DFT results

PBEsol+D3 gives orthorhombic Cl3F in Cmc2_1 (pressurized to 6 GPa) a frequency of the lowest Γ-point optical mode (negative values denote imaginary frequencies) of -32.81 1/cm.
SOGGA11 gives tetragonal Ca3PtO4 in I4/mmm a frequency of the lowest Γ-point optical mode (negative values denote imaginary frequencies) of -168.2 1/cm, a mean clamped-ion dielectric constant of 5.091, a mean long-wavelength refractive index of 2.256 and a birefringence (ne − no) of -0.160.
r2SCAN+D3(BJ) gives trigonal Ge4S2Se5Te in P3m1 a frequency of the lowest Γ-point optical mode (negative values denote imaginary frequencies) of 13.92 1/cm.
r²SCAN gives rhombohedral Ir2NiAg2 in R-3m a frequency of the lowest Γ-point optical mode (negative values denote imaginary frequencies) of 49.24 1/cm.